First-principles data

When Cs2TeI5Br (I4mm) is calculated with r²SCAN+rVV10, the magnetic moment is 0.0 μB/atom.

We ran r²SCAN+rVV10 on Ba2Pt (P-3m1) and found that its formation energy is -0.7 eV/atom.

We ran r2SCAN meta-GGA on alpha-OsP4 (P21/c) and found that its density is 6.72 g/cm³, its energy above competing phases is 17 meV/atom and its cohesive energy is 4.78 eV/atom. Experiment gives it a density of 6.78 g/cm³ (r (CdP4 type), 298 K, X-ray density).

When Mg2MnZn3 (R-3m) is calculated with r2SCAN meta-GGA, the formation energy is -0.1 eV/atom.

When Bi2FeAlO6 (C2/m) is calculated with r²SCAN+U, the volume is 13 Å³/atom.

When HgVCl4 (Imma) is calculated with PBE+U, the density is 3.98 g/cm³.

When Cs2CoO3 (Cmce) is calculated with r²SCAN+U, the volume is 22 Å³/atom.

When Cs2UOCl4 (P4/mmm) is calculated with r2SCAN meta-GGA, the formation energy is -2.6 eV/atom.

We ran r2SCAN meta-GGA on ScCrP (Pnma) and found that its magnetic moment is 0.0 μB/atom.

When CoWCl5 (R3m) is calculated with r²SCAN+U, the volume is 30 Å³/atom.

When LaMnRuO6 (P312) is calculated with r2SCAN meta-GGA, the magnetic moment is 0.0 μB/atom.

When Na2MgSc2S5 (R3m) is calculated with mBJ, the computed excess of the least direct gap over the band gap in mBJ is 0.48 eV.

We ran r2SCAN meta-GGA on MnSc2GaO6 (P-6m2) and found that its formation energy is -3.0 eV/atom.

We ran PBE+U on Mn3Br5 (Pm) and found that its density is 3.88 g/cm³.

We ran HSE06 hybrid DFT on ordered Mg0.5Zn0.5S (Pna21) and found that its magnetic moment is 0.0 μB/atom.

When PmPd6Bi (Fm-3m) is calculated with r2SCAN meta-GGA (remark: 4f moments left out), the magnetic moment is 0.0 μB/atom.